First-principles data

Q: What does PBEsol ΔSCF on r2SCAN+rVV10 geometries give for an N atom (in C6H18HfN3; bonded to 2 C and Hf; one of 2 alike) of the adsorbed product of the step Hf(NMe2)4 → Hf(NMe2)3* + NMe2* on W(110), with half a layer of O in threefold hollows (2×1) (coverage 0.88 per nm²) (remark: its lab check passed, but had no case like this; the product may have lower forms; the hole is probably overscreened in this small cell)?
A: The N 1s core-level binding energy (CLBE, Fermi-level reference, aligned to one measured peak) is 398.17 eV.